formula  symmetry  system  method  plasma energy of the free electrons [eV]
InLi$_{2}$Zn  No. 216  -  r2SCAN+rVV10, from the optical spectrum  7.14
Hf$_{4}$N$_{5}$  No. 87  wavelength: 633, thickness: 10  PBE, from the optical spectrum  3.70
BeCu  No. 221  wavelength: 800, thickness: 10  PBE, from the optical spectrum  9.38
Mg2Cd  I4/mmm  wavelength: 633, thickness: 10  PBEsol, from the optical spectrum  8.52
GaScZn  No. 186  -  r2SCAN+rVV10, from the optical spectrum  2.50
SrCaPd2  Fm-3m  -  r2SCAN, from the optical spectrum  3.96
CuSe  P-6m2  -  r2SCAN+rVV10, from the optical spectrum  3.34
LiY2Zn2  P4/mbm  -  r2SCAN, from the optical spectrum  3.33
Sr4NiHg  F-43m  wavelength: 633, thickness: 10  r2SCAN, from the optical spectrum  1.74
HgIn$_{2}$LiMg$_{2}$  No. 51  -  r2SCAN, from the optical spectrum  6.41
Au$_{5}$Rb  No. 191  -  r2SCAN, from the optical spectrum  5.21
Li3F2  P-3m1  wavelength: 633, thickness: 10  PBE, from the optical spectrum  3.58
C$_{2}$HfHg$_{3}$Sc$_{2}$  No. 164  -  r2SCAN+rVV10, from the optical spectrum  4.37
BaPb$_{3}$Sn$_{2}$  No. 164  wavelength: 689, thickness: 10  r2SCAN, from the optical spectrum  5.51
Cu$_{4}$LiZr  No. 216  -  r2SCAN, from the optical spectrum  4.05
CaHgMg$_{2}$  No. 63  -  r2SCAN, from the optical spectrum  4.91